First-principles data

formula; symmetry; case; experiment; theory; remark; result
ordered Si₀.₅Ge₀.₅; No. 13; -; -; DFT-PBEsol; -; density of states within about 0.2 eV of the Fermi level 0.378 states/eV per atom
W2Mo2Se7Te; Pm; -; -; SCAN; -; mean electron effective mass 0.71 m_e
LaYTa₂O₈; No. 5; -; -; SevenNet-0 (machine-learned potential); -; bulk modulus 133 GPa
ordered Sn₀.₅Ge₂.₅N₄; No. 82; -; -; TASK; doubtful; hole mass (harmonic mean over directions) 1.667 m_e
strontium tin oxide; No. 166; fixed SrTiO₃ cell; unstrained SrSnO3 (perovskite, Pnma): optical gap = 4.06 eV; AM05; -; computed band gap 2.70 eV
Pb₃CdSe₂Te₂; No. 160; -; -; DFT-PBE; -; volume 31.0 Å³/atom
RbTl₂Bi; No. 225; (001) plane strained biaxially by +1.6%; -; PW91; -; "density of states within about 0.2 eV of the Fermi level 0.179 states/eV per atom; mean Fermi velocity 5.533 10⁵ m/s"
ordered RuGe₀.₂₅Si₀.₇₅; No. 146; -; -; SevenNet-l3i5 (machine-learned potential); -; formation energy -0.55 eV/atom
ordered Cd₀.₅Zn₀.₅S; No. 156; (0001) plane strained biaxially by -1%; -; PET-MAD-S 1.6 (machine-learned potential); -; volume 22.1 Å³/atom
ScAlO3; C2/m; -3% uniaxial strain along [010]; -; MACE-MPA-0 (machine-learned potential); -; "energy relative to the unstrained cell 8.985 meV/atom; uniaxial stress, positive in tension -9.217 GPa"
LiC; No. 71; +3% strain along the [001] axis, no transverse cell relaxation; -; DFT-PBEsol; -; computed band gap 3.21 eV
LuAgPF; No. 160; pressure: 4 GPa; -; PBE+D3(BJ); -; volume 15.7 Å³/atom
Ti2VCu3; P3m1; -; -; PET-OMat-S (machine-learned potential); without LO-TO splitting; highest zone-center phonon frequency 257 cm-1
AgCu3O2; Cmce; -; -; DFT-r2SCAN; -; volume 14.2 Å³/atom
ordered Sn₀.₂₅Si₀.₂₅Ge₀.₅; No. 156; biaxially strained by +1.5% in the (0001) plane, cell otherwise fixed; -; DFT-PBEsol; -; "mean distance to the nearest neighbour 2.496 Å; shortest distance from Sn to its first shell of neighbours 2.595 Å; longest distance from Sn to its first shell of neighbours 2.666 Å"
ordered W₀.₅Mo₀.₅Se₂; No. 187; -; -; optB88-vdW; -; volume 21.3 Å³/atom
Al3PAs2; Cmc21; -1.5% uniaxial strain along [010]; -; PBEsol+D3; -; hole mass (harmonic mean over directions) 0.331 m_e
germanium(IV) selenide; -; 2D sheet; -; DFT-PBE; -; density of states within about 0.2 eV of the Fermi level 0.288 states/eV per atom
V₂SnGeH₂; No. 25; -; -; DFT-PBEsol; -; density of states within about 0.2 eV of the Fermi level 0.510 states/eV per atom
NbMnSi₂; No. 31; -; -; PET-OMat-S (machine-learned potential); -; formation energy -0.41 eV/atom
RbLaS₂; No. 166; -; -; DFT-PBE; without LO-TO splitting; highest zone-center phonon frequency 234 cm-1
mercury gallium sulfide; No. 39; -; -; DFT-PBEsol; -; "hole mass (harmonic mean over directions) 0.870 m_e; energy relative to the I-4 order 23.75 meV/atom"
ordered Ge₀.₁₂₅Si₀.₈₇₅; No. 115; (001) plane strained biaxially by -3%; -; GFN1-xTB (tight binding); -; volume 21.6 Å³/atom
half-Heusler LuNiSb; No. 216; (111) plane strained biaxially by +1.2%; -; DFT-PBEsol; without LO-TO splitting; highest zone-center phonon frequency 198 cm-1